First-principles data

Calculations on the reaction Rh(MeCp)(chd)* → Rh(cyclo[CH2CHCHCHCHCH])(MeCp)* + H* on Rh(211) precovered with 1.7 (MeCp) per nm² (1.78 nm² cell, chd: 1,3-cyclohexadiene) with rev-vdW-DF2 (remark: this method missed its lab check on clean surfaces' barriers; an adsorbed state may be short-lived; the layer has a lower arrangement that the search missed; the barrier may be too high, as the path starts above the reactants' lowest state; the saddle has no imaginary mode on a rigid slab; DFT didn't follow the whole path) yield an activation energy (E_a) relative to the adsorbed reactant state of 1.05 eV. Calculations on SiBrI3 adsorbed at the Si-terminated ZrSi2(021) surface, indexed with c < a < b with optB88-vdW//rev-vdW-DF2 (remark: the same calculation in rev-vdW-DF2 missed its lab check; an adsorbed state has a lower form, perhaps behind a barrier; some starts fell apart, so it may be short-lived) yield an adsorption energy ΔE_ads (exothermic negative) of -1.00 eV and an E_form using HBr, SiH4, HI and H2 gases as references of -3.82 eV. Calculations on the reaction Ir(cod)(Cp)* + O* → Ir(Cp)* + cyclo[CH(O)CH2CH2CHCHCH2CH2CH]* on Ir(211) (cod: 1,5-cyclooctadiene) with optB88-vdW//rev-vdW-DF2 (remark: the same calculation in rev-vdW-DF2 missed its lab check; an adsorbate's ring lies on the surface, and has nearly left its metal; the saddle is only one stage's, and another may be higher; the barrier may be far too high, as the path may not begin at the reactant's lowest pose; DFT didn't follow the whole path) yield an activation barrier with respect to the separately adsorbed reactants of 3.42 eV. With LAK on r2SCAN geometries, we obtain for an In atom (bonded to 4 O; to 6 O without the defect; 2.31 Å from the defect) at an O vacancy with one H 3.2 Å away (charge -1; as H on metal; the missing O was bonded to 3 In and 1 Ga; the metals nearest to the vacant site are Zn at 1.4 Å, In at 1.8 Å, In at 2.3 Å, Ga at 3.0 Å and Ga at 3.5 Å) in low-density non-crystalline InGaZnO4 (mass density 5.53 g/cm³) (remark: such values missed their lab check, which had only other elements; a learned potential made the glass; metals trap two of the electrons, and in HSE06 such forms are almost never as stable as charge +1; includes a lasting rearrangement of the glass) a ¹¹⁵In quadrupole coupling C_Q (eQV_zz/h) of -173 MHz. With PBEsol on HSE06 geometries, we obtain for the S-Y pair (S_O–Y_Hf) in monoclinic HfO2 (charge 0, spin 1/2, on the O site with 3 Hf at a mean 2.08 Å, about C1 symmetry, nucleus: Hf with 7 O at 2.06 to 2.27 Å and 1 S at 2.76 Å, 2.76 Å from the atom with the most spin) (remark: this charge is never the stable one; the isotropic part lacks core polarization) an A_iso(¹⁷⁷Hf) of -8.56 MHz and a dipolar ¹⁷⁷Hf hyperfine coupling constant T (A∥ = a_iso + 2T) of 0.22 MHz. Calculations on a Ga atom (bonded to 4 O at 1.84 to 1.90 Å) in amorphous In-Ga-Zn oxide (In:Ga:Zn = 2:1:3) (defect-free, quenched sample 5) with r2SCAN with semicore states (remark: such values missed their lab check; a learned potential made the glass) yield a ⁷¹Ga quadrupole coupling constant (C_Q) of -13.7 MHz. Calculations on the band of the Ge-H stretch of GeH bonded to Ge and two Si (one mode per cell) at the reacting site after the step SiH3CH3(g) → SiH2CH3* + H* (at two bonded surface atoms (bare Ge and bare Ge)) on Si(110) with adsorbed H covering the rest of the surface (lateral cell size 1.3 nm²) with r2SCAN+rVV10 (remark: not checked against measurements; the product may have lower forms) yield an IR intensity per cell with the field normal to the surface of 14 km/mol. With RPBE on rescaled rev-vdW-DF2 geometries, we obtain for substitutional Ag at the Si site 2.6 Å below the Si/Ti-terminated Ti5Si3(0001) surface (remark: the same calculation in rev-vdW-DF2 missed its lab check on pure metals) an Ag-for-Si substitution energy vs. solid silver and silicon of 2.66 eV and a segregation energy ΔE_seg referenced to a like site 5.1 Å beneath the surface (negative values favour this site) of -0.17 eV. Calculations on the band of the antisymmetric N-C stretch of CH3 bonded to N (mixed with the rock of CH3 bonded to N; the higher in wavenumber of 2 such; 4 modes per cell) at the reacting site after the step Ta(NMe2)5 → Ta(NMe2)4* + NMe2* on bare Ru(0001) (1.0 nm² cell) with DFT (PBEsol) (remark: not checked against measurements; another conformer than in r2SCAN+rVV10; the product may have lower forms) yield an IR intensity per cell with the field normal to the surface of 0.9 km/mol. With RPBE on rescaled r2SCAN geometries, we obtain for one Cl atom captured by the Ir monovacancy in tetragonal IrO2 in P4_2/mnm, #136 (chlorine with 4 O in its first coordination shell) (remark: not checked against measurements) an interstitial Cl–vacancy binding energy without zero-point correction (positive = attractive) of 3.30 eV and a Cl–vacancy binding energy (relative to interstitial Cl, positive for attraction, with r2SCAN ZPE correction) of 3.31 eV. Calculations on an O atom (bonded to 3 In and 1 Zn; 2.64 Å from the defect) at an O vacancy holding one H (charge +1; as H on metal; the missing O was bonded to 3 In and 1 Zn; nearest metals In at 1.8 Å, In at 2.0 Å, Zn at 2.2 Å, In at 2.4 Å and In at 3.4 Å) in amorphous In-Zn oxide (In:Zn = 5:1) with LAK on r2SCAN geometries (remark: such values missed their lab check; a learned potential made the glass; includes a lasting rearrangement of the glass) yield an electric quadrupole coupling constant C_Q of the O-17 nucleus of 1.52 MHz. Calculations on a Zn atom (bonded to 4 O; 2.79 Å from the defect) at an O vacancy (charge +2; the missing O was bonded to 1 In and 2 Ga; nearest metals Ga at 2.3 Å, Ga at 2.4 Å, In at 2.6 Å, Zn at 2.8 Å and Ga at 3.1 Å) in amorphous mixed oxide of indium, gallium and zinc in the atomic proportions 2:3:1 with HSE06 on r2SCAN geometries (remark: such values missed their lab check; a learned potential made the glass; includes a lasting rearrangement of the glass) yield a ⁶⁷Zn quadrupolar coupling constant C_Q of 18.0 MHz. With ωB97M-V//ωB97X-D3(BJ), we obtain for the gas-phase protolysis Ti(N(CH3)2)2Cl2 + HCOOH → Ti(N(CH3)2)2(HCOO)Cl + HCl (remark: this method missed its lab check on transition metals' reaction enthalpies) a ΔH_r(T = 298 K) of 10.8 kJ/mol, a ΔG_rxn (100 °C, 1 bar) of 25.1 kJ/mol, a ΔG_rxn (200 °C, 1 bar) of 28.6 kJ/mol, a ΔG_rxn (300 °C, 1 bar) of 31.9 kJ/mol and a ΔG_rxn (400 °C, 1 bar) of 35.0 kJ/mol. Calculations on an ordered monolayer of the sulfonic acid C6H6O3S (R-SO3H → RSO3* + H*, R = phenyl, H* on a surface anion) on bare AlN(10-10) (4.32 molecules per nm², 2 per cell) with BEEF-vdW on rev-vdW-DF2 geometries (remark: this kind of calculation missed its lab check; such changes were mostly too negative) yield a coating-induced work function change Δφ from the vacuum level shift under flat-band conditions of -1.30 eV. With HSE06-D3(BJ)//r2SCAN+rVV10, we obtain for a neutral Si atom on In's site in clean InP(110) (1.47 nm² cell) (remark: r2SCAN+rVV10 missed its lab check; its electronic state is in doubt; may include the trapping of the dopant's carrier) a ΔE_seg from layer 6 to the surface layer, negative when the atom prefers the surface layer of -0.94 eV, a ΔE_seg from layer 6 to layer 2, negative when the atom prefers layer 2 of -0.75 eV, an E_seg (layer 6 → layer 3), negative if favorable of -0.46 eV and a ΔE_seg (L6 → L4), <0 favourable of -0.25 eV. Calculations on the Al-for-Si substitution at the coincidence interface of Ru(0001) on tetragonal MoSi2(110) (substituted for Si at a distance of 1.1 Å from the interface, solute areal density 1/(1.24 nm²), lattice-matched with 7:19 surface cells at a relative rotation of 4.2°, Ru lattice strained 1.6% and 1.3%) with r2SCAN meta-GGA (remark: not checked against measurements; an idealized interface, with no sites tried inside the Ru) yield an E_seg relative to a substitutional site in bulk MoSi2 (negative if bound) of -0.05 eV. With RPBE on rescaled r2SCAN geometries, we obtain for one P atom captured by the Ti monovacancy in orthorhombic TiSi in Pnma, #62 (remark: not checked against measurements) a log₁₀(N_vac/N_host) for a trapped P fraction of 0.5 at T = 100 °C of -35.9, a log₁₀(N_vac/N_host) for a trapped P fraction of 0.5 at T = 400 °C of -20.1 and a log₁₀(N_vac/N_host) for a trapped P fraction of 0.5 at T = 800 °C of -12.7. Calculations on the gas-phase oxygen transfer TaHCp2 + N2O → TaH(O)Cp2 + N2 with r2SCAN-D4//ωB97X-D3(BJ) (remark: the same calculation in ωB97M-V missed its lab check on activation energies; strong spin-orbit coupling is left out; a far lower saddle may exist) yield an activation enthalpy at 298 K relative to the separated reactants on the singlet surface of -15.1 kJ/mol. With rev-vdW-DF2, we obtain for (CH3)2NNH2 adsorbed on Co(0001) an adsorption-induced change in zero-point energy of 0.06 eV, a net adsorbate charge (Bader partitioning of the electron density) of 0.10 e, a work function change upon adsorption at one adsorbate per 0.85 nm² of -1.80 eV and a highest harmonic vibrational frequency of the adsorbate of 3353 cm-1. With RPBE, we obtain for a V_O defect in the vicinity of the polar-face 4H-SiC/nitrided SiO2 interface (0.6 Å into the amorphous SiO2 from interface 2, the C face, (000-1), of 4H-SiC against nitrided SiO2, total charge 0, reaction: Si-C + H2O → Si-OH + H-C) (remark: one path at one site in one model; an end point may not be fully relaxed; may include a change elsewhere in the stack; not checked against measurements) an energy at the top of the minimum-energy path relative to the unreacted neutral site and isolated H2O of 2.12 eV and an E_FS relative to neutral site + H2O(g) of 0.25 eV. Calculations on the Al-N pair (Al_Si–N_O) in α-quartz SiO2 (ground-state configuration in each charge state) with r2SCAN meta-GGA (remark: the pair may not be bound; the supercell may bias an open shell's anisotropy; not checked against measurements) yield a gradient of formation energy against tensile biaxial strain, (001) plane, charge -1, p-type limit (E_F at VBM) of -61 meV/%, a strain sensitivity of the defect formation energy under [100] uniaxial tensile stress, signed minimum over orientations (q = -1, Fermi level at VBM) of -44 meV/% and a formation energy change per unit tensile strain under [100] uniaxial stress, highest value over orientations, q = -1, E_F at the valence band maximum of -8 meV/%. With HSE06 (relaxed in HSE06), we obtain for a substitutional fluorine impurity (F_O) in an amorphous oxide of In and Zn in the atomic ratio 1:3 (O site, d(O–Zn) = 1.95, 1.98, 2.01 Å and d(O–In) = 2.22 Å in the defect-free cell) (remark: a learned potential made the glass; not checked against measurements; one site in one model) a Fermi level, counted upwards from the conduction band minimum, at which the ion takes two electrons and parts into a neutral O vacancy and a distant ion (charge +1) of 0.64 eV. With RPBE on r2SCAN geometries, we obtain for La migration by the vacancy mechanism in ZrB2 in P6/mmm (on Zr's site, paired with a vacancy of Zr) (remark: not checked against measurements; may not be converged with the cell's size) a solute–vacancy binding energy (positive = attractive) of 0.02 eV. Calculations on Os incorporated on the Ti sublattice (Os_Ti) in rutile TiO2 in P4_2/mnm, #136 (spin-polarized, total moment 1 μB at charge state -1 and 0 μB at charge state -2) with DD-r2SCAN + one-dimensional multiphonon theory with HSE06 coupling (remark: the spin is unsure; depends on the cell's size; other routes probably dominate; such values missed their lab check badly, and real capture can be far faster) yield a direct multiphonon electron capture cross-section at 300 K, charge state -1 of 1.2e-17 cm².